Computed values

YCuOTe [P4/nmm, no. 129] | r2SCAN | bulk modulus 82 GPa
Y2Hf2GeSi [P4mm, no. 99] | PBEsol | bulk modulus 93 GPa
FrYO2 [P6_3/mmc, no. 194] | HSE06 | bulk modulus 84 GPa
Mg2PbSiP4 [I-4] | PBEsol | bulk modulus 63 GPa